Calculations on F substituting for O (next to 1 Ni and 3 Sc) in CaSc4NiO8 (R3m) (1 in 16) with r²SCAN yield a lattice constant a of 6.356 Å, a c lattice constant of 15.14 Å, a mean distance between the dopant and its 4 nearest neighbours of 2.341 Å and a change in average atomic volume of 1.173 %.